DFT results

Zr$_{3}$Si$_{3}$N$_{8}$ (#146), in the Zr$_{3}$Ge$_{3}$N$_{8}$ lattice by BLYP → electron effective mass 1.10 electron masses
ordered Ga$_{0.25}$Al$_{0.75}$P$_{0.5}$As$_{0.5}$ (#6), +1.6% [001] uniaxial strain by DFT (LDA) (remark: doubtful) → electron effective mass 0.16 electron masses
HgAsNI2 (Amm2) by DFT (LDA) → electron effective mass 0.69 electron masses
ordered Ga$_{1.5}$Al$_{1.5}$Sb$_{1.5}$As$_{0.5}$Bi (#8), pressurized to 4.5 GPa by DFT-PBEsol (remark: doubtful) → electron effective mass 0.15 electron masses